DFT results

1. VNb6Tl2Cl18 (R-3): r²SCAN+U and HSE06 highest polar longitudinal frequency 350 cm-1
2. GaBiSr2S5 (Cmc2_1): r²SCAN and r²SCAN+rVV10 highest polar longitudinal frequency 393 cm-1
3. Mo2LaO7F (P2/c): r2SCAN meta-GGA highest polar longitudinal frequency 1001 cm-1
4. trigonal Cs3Sb2Cl9 (P-3m1): r²SCAN and r²SCAN+rVV10 highest polar longitudinal frequency 292 cm-1
5. AlYTe3 (Ama2): r²SCAN and r²SCAN+rVV10 highest polar longitudinal frequency 357 cm-1
6. CuCa2F8 (C2/m): r²SCAN and HSE06 highest polar longitudinal frequency 721 cm-1
7. Mo2LaSrO8 (I-4): r²SCAN+U and HSE06 highest polar longitudinal frequency 885 cm-1
8. Na3AlH2P2O9 (C2/m): r2SCAN meta-GGA highest polar longitudinal frequency 3777 cm-1
9. HgMgS2 (Cm): r2SCAN meta-GGA highest polar longitudinal frequency 388 cm-1
10. MgCaBaAsP (Cmc2_1): r²SCAN and r²SCAN+rVV10 highest polar longitudinal frequency 360 cm-1
11. NaCaBe2B2O6F (Cc): r2SCAN meta-GGA highest polar longitudinal frequency 1421 cm-1
12. Na2BO3H (Pnma): r2SCAN meta-GGA highest polar longitudinal frequency 2696 cm-1